{"compound": "C1 Si1", "space_group": "No. 156", "system": "P = 7.5 GPa", "method": "PBE", "directionally averaged hole effective mass (harmonic mean) [m_0]": 0.584, "observed": "C1 Si1 (4H, P63mc) at ambient pressure: hole mass = 1 m_e (density-of-states)"}
{"compound": "ZrVSi2", "space_group": "P4/mmm", "method": "LDA", "DOS within ~0.2 eV of EF [states/eV per atom]": 0.743, "Fermi-surface average of vF [10⁵ m/s]": 2.941}